Calculated properties

CuGe<sub>12</sub>Si<sub>16</sub>Sb<sub>3</sub> (space group P1, no. 1) / r²SCAN / volumetric mass density: 4.10 g/cm3 / energy above the convex hull of competing phases: 71 meV atom⁻¹ / cohesive energy of the solid: 4.08 eV atom⁻¹